First-principles data

crystal  space group  case  method  result
Hf6NiGa2  P-62m  -  r2SCAN  calculated band gap 0.0 eV
rhombohedral Co-Ga compound CoGa4  R-3m  (11-23) slab, no spin  r2SCAN  work function 4.4 eV
hexagonal silver tantalum sulfide (AgTaS2)  P63/mmc  -  r2SCAN+rVV10  shear modulus 37 GPa; Young's modulus 99 GPa
orthorhombic zinc titanium nitride  Pna21  -  r2SCAN  shear modulus 61 GPa; Young's modulus 163 GPa